Within DFT (PBEsol), S(P) in Rh4SiP [R-3m] (1 of 4 replaced) (remark: doubtful) is found to have a substitutional energy of 1.10 eV.

Within r2SCAN meta-GGA, a neutral Zn-on-Rh antisite in MgRh4Zn2Ge [P4/mmm] (32-atom cell, from the pure elements) is found to have an E_f of 0.88 eV.

NbWS4 [P2/m] was studied in SCAN+rVV10 (remark: doubtful: it includes the strain energy of another functional's geometry), where its mixing enthalpy with respect to R-3m NbS2 and R-3m WS2 equals 5.313 meV atom⁻¹.

Neutral H(i) in GaAl6P4As3 [R3m] (supercell size: 42 atoms) was studied in DFT-LDA (remark: doubtful), where its calculated largest gap near EF equals 0.857 eV.

Within r2SCAN+SOC, the Y4AuAl3(1 1 0) surface [P4/mmm] (thickness t = 12.6 Å) is found to have an average DOS within approximately ±0.2 eV of the Fermi level of 0.559 states/eV per atom.

Within r2SCAN meta-GGA, Hf4TiW [Amm2] is found to have a calculated bandgap energy of 0.00 eV.

Within DFT (PBEsol), I(Cl) (next to 1 Au) in double perovskite Cs2AgAuCl6 [I4/mmm] (1 of 18 replaced) is found to have a calculated largest gap near EF of 1.045 eV.

Within r2SCAN meta-GGA, the CdHgZnTe3(11-20) surface [P3m1] (thickness t = 6.7 Å) is found to have an electron affinity (EA) of 3.78 eV.

Tl(Al) in YAg8Al4 [C2/m] (1 of 8 replaced) was studied in mBEEF, where its average DOS within approximately ±0.4 eV of the Fermi level equals 0.324 states/eV per atom.

the PtNi2Al3(10-10) surface [P-3m1] (thickness t = 10.8 Å) was studied in MACE-MPA-0 (machine-learned potential), where its surface energy per unit area equals 1.54 J/m².

Within PBEsol+D3(BJ), In4Bi [C2/m] (remark: doubtful: it includes the strain energy of another functional's geometry) is found to have an enthalpy of formation of 0.02 eV atom⁻¹.

As(N) (site 4 of 5) in Nb4V2CN5 [P3m1] (1 of 20 replaced) was studied in r2SCAN meta-GGA, where its lattice parameter a equals 2.961 Å, its c-axis length equals 16.37 Å, its doped-site bond distance d_avg, averaged over the 7 nearest neighbours equals 2.396 Å and its ΔV_atom/V_atom equals 2.931 %.

Within DFT (PBEsol), the (11-20) surface of AgCuF6 [R-3] (10.5 Å film) (remark: doubtful) is found to have a calculated bandgap energy of 0.00 eV.

Within BLYP, AgCuGa2Te2Se2 [C2] (remark: doubtful: it includes the strain energy of another functional's geometry) is found to have an enthalpy of formation of -0.37 eV atom⁻¹.

Within HSE06 hybrid DFT, Co substituting for Fe (next to 3 Fe and 5 Si) in Fe11Si5 [Pm-3m] (1 in 22) is found to have an average DOS within approximately ±0.4 eV of the Fermi level of 0.369 states/eV per atom, a spin polarisation of the electronic states near the Fermi level of -32.26 %, a cell spin magnetic moment of 49.15 Bohr magnetons and a max. atomic spin moment ms of 2.950 Bohr magnetons.

P substituting for As (next to 6 Cr and 3 Pd) in CrPdAs [P-62m] (16.7% P) was studied in HSE12s, where its average DOS within approximately ±0.4 eV of the Fermi level equals 0.274 states/eV per atom, its spin polarisation of the electronic states near the Fermi level equals 18.34 %, its cell spin magnetic moment equals 20.55 Bohr magnetons and its max. atomic spin moment ms equals 3.687 Bohr magnetons.

Rh(Ga) (site 2 of 2) in monoclinic Ga2S3 (1 of 12 replaced) was studied in DSH, where its calculated occupied-unoccupied gap equals 1.603 eV, its cell spin magnetic moment equals 2 Bohr magnetons and its max. atomic spin moment ms equals 1.305 Bohr magnetons.

the MgPd2Cu(1 1 0) surface [Fm-3m] (thickness t = 10.7 Å) was studied in r2SCAN meta-GGA (remark: doubtful), where its average DOS within approximately ±0.2 eV of the Fermi level equals 0.251 states/eV per atom.

Neutral Cu(Pd) in PtPdCu6 [P4/mmm] (supercell size: 32 atoms) was studied in BEEF-vdW, where its average DOS within approximately ±0.4 eV of the Fermi level equals 0.350 states/eV per atom.

Within r2SCAN+rVV10, Ta2SnO6 [C2/m] (remark: doubtful: it includes the strain energy of another functional's geometry) is found to have an enthalpy of formation of -2.67 eV atom⁻¹.

N substituting for C in Zr3C2S [P63/mmc] (1 in 16) was studied in HSE06 hybrid DFT, where its average DOS within approximately ±0.4 eV of the Fermi level equals 0.205 states/eV per atom.

Neutral Al(Co) (site 3 of 3) in FeCo5Al6 [Cmmm] (supercell size: 36 atoms) was studied in EV93, where its average DOS within approximately ±0.4 eV of the Fermi level equals 0.390 states/eV per atom.

the Co2Ni3(1 1 0) surface [I4/mmm] (thickness t = 6.9 Å) was studied in DFT (PBEsol), where its surface energy per unit area equals 2.80 J/m².

Within DFT (PBEsol), Ca(Sr) (9-fold site) in Sr3Cu2O7 [I4/mmm] (1 of 12 replaced) is found to have an average DOS within approximately ±0.4 eV of the Fermi level of 0.583 states/eV per atom.